Compound  Symmetry  Functional  Remark  Mixing energy relative to NbSe₂ and NbS₂ in the P3̄m1 structure [meV per atom]
Nb₄SSe₇  P3m1, #156  rev-vdW-DF2  doubtful: it includes the strain energy of another functional's geometry  0.634